compound & symmetry & case & method & remark & ⁵⁷Fe Fermi contact coupling [MHz] & axial component T of the ⁵⁷Fe hyperfine tensor (A∥ = a_iso + 2T) [MHz] \\
\hline
wurtzite GaN & P63mc & Fe on Ga's site next to interstitial Be, charge +2, spin 5/2, about Cs symmetry, nucleus: Fe with 4 N at 1.95 to 2.10 Å, part of the defect and with the most spin & DD-PBE0 on HSE06 geometries & transition-metal guests' couplings missed their lab check; the orbital term is left out, and may be large & -13.9 & -0.15 \\